DFT results

Ni$_{2}$HfSi$_{2}$ [I4/mmm, No. 139], substitutional Ag on the Ni site (Ag$_{\mathrm{Ni}}$), 1 of 10 replaced / DFT-LDA (remark: doubtful: it includes the strain energy of another functional's geometry) / substitution energy E$_{sub}$ 2.11 eV
Al$_{2}$ZnNi$_{3}$ [P4/mmm, No. 123], substitutional Cu on the Al site (Cu$_{\mathrm{Al}}$), 1 of 8 replaced / hybrid DFT (HSE06) / substitution energy E$_{sub}$ 1.49 eV